Q: What does AM05 give for Cd2SeTe in P-4m2, tetragonal (biaxially strained by -2.4% in the (001) plane)?
A: The computed bandgap energy is 0.43 eV.

Q: What does PBE+D3(BJ) give for ScTaCl8 in P2, monoclinic?
A: The longest Ta–X distance (X = first-shell neighbor) is 2.497 Å.

Task: estimate the DFT (PBEsol) result for In6AlAs5Sb2 in Cm, monoclinic (under uniaxial strain of +1% in the [010] direction).
Answer: longest Sb–X distance (X = first-shell neighbor) 2.809 Å and mean transverse strain ε_trans -0.281 %

Q: What does DFT (PBE) give for CoMn3B2 in Fmm2, orthorhombic?
A: The mean atomic volume is 8.8 Å^3/atom.